WCr3O8 (Pm), -1.5% biaxial strain in the (001) plane by PBE → theoretical bandgap 0.0 eV
Mg1 O2 Zn1 (R-3m), -0.5% isotropic strain within the (0001) plane by LDA → theoretical bandgap 2.9 eV; vs experimental value: Mg0.5Zn0.5O (alloy): band gap = 4.5 eV (film, metastable solid solution)
hexagonal zinc sulphide, -2.4% isotropic strain within the (0001) plane by HSE06@PBE → theoretical bandgap 3.2 eV; vs experimental value: unstrained ZnS (2H, P63mc): band gap = 3.91 eV (2 K, gap at Gamma)
Hf5 N5 O2 (C2/m), ε_[010] = -1%, uniaxial by PBEsol → theoretical bandgap 0.0 eV
pyrite-type CdSe2 by PBE0@PBE → theoretical bandgap 2.2 eV
Fe4 Ge1 Si3 (R3) by PBE (remark: doubtful: the gap is so narrow that the bands may be crossed or inverted) → theoretical bandgap 0.1 eV
Cu6Hg3As4S12 (R3), -1% uniaxial strain along [0001] by HSEsol → theoretical bandgap 1.3 eV
S3 Se1 Zn4 (P3m1) by PBEsol → theoretical bandgap 1.3 eV